DFT results

Compound & System & Theory & Remark & net Bader charge of the silicon atom under attack [e] & Bader charge of the leaving fluorine [e] \\
\hline
FSG (SiOF) with 7 at.% F (modeled as Si₃₆F₈O₆₈) & reaction Si-F + NH3 → Si-NH2 + HF of one molecule with one Si-F bond, at one 1.58 Å bond picked for a low transition state, with the attacked Si bonded to F at 1.58, O at 1.60, O at 1.61 and O at 1.62 Å, and the leaving F to Si at 1.58 Å, the 2nd of 2 such, before the molecule comes & r²SCAN+rVV10 & the glass is a bond-switching model & 3.28 & -0.84 \\